DFT results

GaAs5 (Cc) (at 4 GPa) was studied in rev-vdW-DF2, where its maximum first-shell bond length around gallium equals 2.638 Å and its ΔV/V0 equals -15.21 %. Ba₂Ag₂Zn₄GaPb (C2) (-2.4% [010] uniaxial strain) was studied in DFT (r2SCAN), where its maximum first-shell bond length around gallium equals 2.625 Å and its mean lateral strain ε_lat equals 0.857 %. Within DFT-PBEsol, CeGa (Cmcm) is found to have a maximum first-shell bond length around gallium of 2.573 Å. Within hybrid DFT (HSE06), Al₅GaP₅As (Pmm2) is found to have a maximum first-shell bond length around gallium of 2.378 Å. Within DFT (r2SCAN), Ga₂AlN₂P (Imm2) (-0.5% (010) biaxial strain) is found to have a maximum first-shell bond length around gallium of 2.018 Å and a strain along the (010) plane normal of 0.264 %. Within DFT (r2SCAN), ordered CaAl₁.₅Ga₂.₅ (Amm2) (+2% (010) biaxial strain) is found to have a maximum first-shell bond length around gallium of 2.636 Å and a strain along the (010) plane normal of -1.413 %. Mn5Ga (Cmmm) (+0.5% biaxial strain in the (001) plane) was studied in DFT-PBEsol, where its maximum first-shell bond length around gallium equals 2.964 Å and its strain along the (001) plane normal equals -0.418 %. Within DFT (r2SCAN), SbGa3Se4Te2 (Cm) (+0.8% uniaxial strain along [100]) is found to have a maximum first-shell bond length around gallium of 2.673 Å and a mean lateral strain ε_lat of -0.155 %. Within hybrid DFT (HSE06), InGa₃Al₂As₂Sb₄ (P1) is found to have a maximum first-shell bond length around gallium of 2.682 Å. Al₄GaNP₄ (Imm2) (+2% [001] uniaxial strain) was studied in DFT (r2SCAN), where its maximum first-shell bond length around gallium equals 2.368 Å and its mean lateral strain ε_lat equals -0.638 %. Within DFT (r2SCAN), Zr₃GaN (Cmcm) (+2% [001] uniaxial strain) is found to have a maximum first-shell bond length around gallium of 2.999 Å and a mean lateral strain ε_lat of -0.501 %. Within DFT (r2SCAN), Y3ScGa2Se6 (Cm) (-0.8% biaxial strain in the (100) plane) is found to have a maximum first-shell bond length around gallium of 3.345 Å and a strain along the (100) plane normal of 0.526 %. Ga₂CrTeO₈ (Cmmm) was studied in DFT (r2SCAN), where its maximum first-shell bond length around gallium equals 2.018 Å. Within DFT (r2SCAN), InGa₂AlAs₄ (Pm) (-1.5% [100] uniaxial strain) is found to have a maximum first-shell bond length around gallium of 2.502 Å. Cu₆GaSb (Pmm2) (pressure: 5 GPa) was studied in DFT (r2SCAN), where its maximum first-shell bond length around gallium equals 2.703 Å and its ΔV/V0 equals -3.569 %. Within hybrid DFT (HSE06), wolframite-type GaTaO₄ (+1% (001) biaxial strain) is found to have a maximum first-shell bond length around gallium of 2.074 Å and a strain along the (001) plane normal of -0.796 %. Within DFT-PBEsol, Na2Ga2SeTe3 (Fmm2) is found to have a maximum first-shell bond length around gallium of 2.651 Å. Within hybrid DFT (HSE06), Al₂Ga₃N₃As₂ (C2) (+1.5% (001) biaxial strain) is found to have a maximum first-shell bond length around gallium of 2.026 Å and a strain along the (001) plane normal of -1.178 %. Within DFT (r2SCAN), Ga₃Al₃N₅P (Pmm2) is found to have a maximum first-shell bond length around gallium of 1.991 Å. Within HSE06+D3, Sb2Ga2SSe5 (Cm) (+0.75% uniaxial strain along [001]) is found to have a maximum first-shell bond length around gallium of 2.634 Å and a mean lateral strain ε_lat of -0.116 %. Within hybrid DFT (HSE06), Ga₃AlPAs₃ (Pmm2) is found to have a maximum first-shell bond length around gallium of 2.462 Å. Within DFT (r2SCAN), InGaB2As4 (Cm) (at 10 GPa) is found to have a maximum first-shell bond length around gallium of 2.432 Å and a ΔV/V0 of -8.694 %. In₆Al₃GaP₁₀ (Pm) (-4.5% (100) biaxial strain) was studied in hybrid DFT (HSE06), where its maximum first-shell bond length around gallium equals 2.454 Å and its strain along the (100) plane normal equals 2.958 %. Within rVV10, CH₇Ga₃O (P1̄) (-1.2% (010) biaxial strain) is found to have a maximum first-shell bond length around gallium of 1.763 Å and a strain along the (010) plane normal of 2.063 %.